Calculated properties

Q: What does r²SCAN ΔSCF on r²SCAN+rVV10 geometries give for a surface Ru atom (bonded to 9 Ru, and to F of the adsorbate; 1.2 Å below the adsorbate-free surface's top heavy atom; one of 2 alike) beside intact adsorbed SF4 on Ru(0001), with a quarter layer of O in hcp hollows (2×2) (coverage 0.99 per nm²) (remark: its lab check passed, but had no case like this; at best metastable, as a reacted form is lower; a bond of the surface opens)?
A: The Ru 3d5/2 binding energy (referenced to the Fermi level, calibrated to one measured line) is 279.57 eV, the XPS chemical shift of Ru 3d5/2 from the substrate component is -0.43 eV, the Ru 3d5/2 initial-state shift vs. the substrate line is -0.36 eV and the final-state term of ΔE_B(Ru 3d5/2) relative to the substrate peak is -0.07 eV.

Q: What does ωB97M-V/SMD//B3LYP-D4 with 12 explicit outer waters and a learned potential's vibrations give for the aqueous conversion of [CuF4(H2O)2]⁻ (octahedral, triplet) to [CuF4(H2O)]⁻ (square pyramidal, singlet) (balanced with H2O(l)) (remark: not checked against measurements; unsure by about 10 kJ/mol)?
A: The ΔG⦵ at 25 °C is 76.0 kJ mol⁻¹.

Task: estimate the r²SCAN with semicore states result for a Zn atom (bonded to 5 O at 1.95 to 2.32 Å) in amorphous multicomponent oxide with In, Ga and Zn cations in a mole ratio of 1:3:2 (sample 6, generated by quenching, no defect introduced) (remark: such values missed their lab check; a learned potential made the glass).
Answer: ⁶⁷Zn NMR quadrupolar coupling parameter C_Q -23.3 MHz

Q: What does RPBE//rev-vdW-DF2 give for the reaction CuH* + H* → Cu* + H2* on Al/Cu-terminated θ-CuAl2(101) (remark: this method puts whole depositions too far uphill)?
A: The reaction energy E_rxn, non-interacting separate adsorbates is 0.15 eV.

Q: What does hybrid DFT (HSE06) give for a Hg atom occupying a Ga lattice site in β-gallium oxide (charge 0, spin 1/2, on the Ga site with 6 O at a mean 2.00 Å, about C1 symmetry, nucleus: Ga with 6 O at 1.94 to 2.04 Å, 3.13 Å from the atom with the most spin) (remark: the isotropic part lacks core polarization)?
A: The Fermi contact term for ⁶⁹Ga is -23.1 MHz and the ⁶⁹Ga anisotropic hyperfine parameter b (A∥ = a + 2b) is -0.30 MHz.

Q: What does DFT (r2SCAN) give for V_O with NH added, near the amorphous La₂O₃/amorphous SiO₂ interface (0.5 Å into the a-La₂O₃ from interface 1) (remark: one site in one model; this method missed its lab check)?
A: The N-H bond length, charge state 0 is 1.020 angstrom, the ω_e of the N-H stretch, charge state 0 is 3446 cm⁻¹, the anharmonic ν(N-H), q = 0 is 3294 cm⁻¹, the harmonic N–D stretching frequency, charge state 0 is 2518 cm⁻¹ and the anharmonic ν(N-D), q = 0 is 2436 cm⁻¹.

Task: estimate the hybrid DFT (HSE06) result for Ga substituting for Hf near the a-HfO₂/a-InGaZnO₄ interface (d = 2.0 Å from interface 2 into a-HfO₂, local coordination 6 × O) (remark: one site in one model; involves a charge at which the stack's own anions bond to each other; not converged with the cell's size; this method missed its lab check).
Answer: effective correlation energy U_eff at charge state 0 -1.11 eV

Task: estimate the ωB97M-V/SMD//B3LYP-D4 with 12 explicit outer waters result for the formation of neutral [Ru(C₃H₂O₄)(H₂O)₄] and H⁺ from the [Ru(C₃H₃O₄)(H₂O)₄]⁺ cation in water (ligand, in any protonation state: malonate) (remark: this method missed its lab check; the method's mean absolute error on like measurements is 1.6 log units).
Answer: pK_a at 25 °C 1.0 and Δ_rG° at 25 °C 6.0 kJ mol⁻¹

Task: estimate the r²SCAN+rVV10 result for the band of the symmetric Mo-Cl stretch of Cl bonded to Mo (one mode per cell) at the reacting site before the step O-MoCl4* + N2H4 → O-MoCl3(NHNH2)* + HCl (earlier: MoCl5 binds at O-H and loses Cl as HCl) on α-cristobalite SiO2(101) with 4.9 single silanols per nm² (1.6 nm² cell) (remark: such values missed their lab check in r2SCAN+rVV10).
Answer: harmonic vibrational wavenumber ν̃ 401 cm⁻¹ and harmonic band position after H → D exchange 402 cm⁻¹

Task: estimate the DFT (r2SCAN) result for a Ga atom (with a share of the trapped electrons; neighbours O at 1.88, 1.95 and 1.95 Å; nearest metal In at 3.01 Å; 1.35 Å from the defect) at an O vacancy (charge 0; the missing O was bonded to 1 In and 2 Ga; nearest metals Ga at 1.3 Å, In at 1.9 Å, Ga at 2.0 Å, Zn at 3.3 Å and Ga at 3.4 Å) in amorphous multicomponent oxide with In, Ga and Zn cations in a mole ratio of 1:4:1 (remark: not checked against measurements; a learned potential made the glass; with the core hole its sign may differ).
Answer: initial-state Ga 1s core-level shift (CLS) from the mean Ga binding energy in the defect-free film 0.16 eV and ΔE_B(Ga 1s, initial state) with respect to the same site in the defect-free cell 0.07 eV

Q: What does optB86b-vdW on r²SCAN geometries give for In migration by the vacancy mechanism in W2C in P-31m (on W's site, paired with a vacancy of W, rich limits set by the pure elements or spontaneous vacancies, ignoring other compounds) (remark: the same calculation in r2SCAN missed its lab check; diffusion in real samples may be far faster)?
A: The diffusion activation energy at the equilibrium vacancy concentration under W-rich conditions is 4.41 eV and the diffusion activation energy at the equilibrium vacancy concentration under C-rich conditions is 4.33 eV.

Q: What does DFT (r2SCAN) give for a Zn atom (neighbours O at 1.85, 1.86 and 2.00 Å; nearest metal Zn at 2.87 Å; 4.52 Å from the defect) at an O vacancy holding one H (charge 0; as H on metal; the missing O was bonded to 1 Ga and 2 Zn; nearest metals Zn at 1.7 Å, Ga at 1.9 Å, Zn at 2.3 Å, Zn at 3.2 Å and Zn at 3.4 Å) in amorphous GaZnO_x (Ga/Zn = 1/2) (remark: a learned potential made the glass; it may ionize in a larger cell; this form is never the stable one in HSE06)?
A: The site-projected s spin magnetisation (PAW sphere) is 0.005 electrons, the n_p↑ − n_p↓ within the atomic PAW sphere is 0.002 electrons and the d component of the site-projected spin magnetisation (PAW sphere) is 0.000 electrons.

Task: estimate the optB88-vdW//rev-vdW-DF2 result for the reaction 2 NiCp(NO)(g) + 3/2 [AlCl3]2(g) + 15/2 H2(g) → Ni2Al3(s) + 2 CpH(g) + N2(g) + 9 HCl(g) + 2 H2O(g) (remark: this method missed its lab check, putting depositions too far uphill).
Answer: ZPE-uncorrected reaction energy (electronic energies only) 3.80 eV, Gibbs reaction energy at 200 °C, all gases at 1 bar each 1.74 eV, Gibbs reaction energy at 300 °C, all gases at 1 bar each 1.23 eV and Gibbs reaction energy at 400 °C, all gases at 1 bar each 0.74 eV

Q: What does LC-ωPBE-D3(BJ)/SMD//B3LYP-D4 give for Si–Br hydrolysis of SiH₃-Br (aqueous, HF-assisted) (associative attack at 1 molar etchant, with 3 more water molecules included explicitly) (remark: this method missed its lab check; another of the molecules may react from a side branch more easily; another path, with a much lower barrier, may be taken instead; rough, as its top isn't a saddle)?
A: The largest free energy barrier at 25 °C measured from the reactants or any preceding minimum is 29.6 kJ mol⁻¹ and the decadic logarithm of the Eyring–Polanyi rate per bond in s⁻¹ at 25 °C with etchant at 1 mol dm⁻³ is 7.6.

Task: estimate the ωB97X-D3(BJ) result for the gas-phase conversion of WBr₅ to W(NH₂NH)Br₄ via protonolysis by N₂H₄ with release of HBr.
Answer: entropy of activation at 298 K and 1 bar (doublet pathway, from separated reactants) -183.2 J/(mol K) and zero-point energy correction to the activation enthalpy from separated reactants (doublet pathway) -7.9 kJ mol⁻¹

Q: What does G₀W₀@r²SCAN + r²SCAN+rVV10 relaxation energies give for interstitial O in 2H-MoTe2 in P63/mmc (remark: a lower state may be missing; a charge may not be stable; not converged with the cell's size; not checked against measurements)?
A: The transition level ε(0/-1) measured from the VBM is 1.13 eV.